SiO₂ on Si(001), model 3, Si dangling bond (backed by three Si, a centre of the Pb family) near the interface, 0.9 Å into the Si from interface 1, total charge 0, reaction: Si-H + NH3 → Si-NH2 + H2 by RPBE (remark: one path at one site in one model; not checked against measurements) → initial-state energy EIS referenced to the isolated neutral passivated dangling bond and NH₃(g) 0.68 eV, TS energy vs. isolated neutral passivated site + NH₃(g) 1.88 eV, energy of the final configuration relative to an isolated uncharged passivated centre and one NH₃ molecule in vacuum 0.89 eV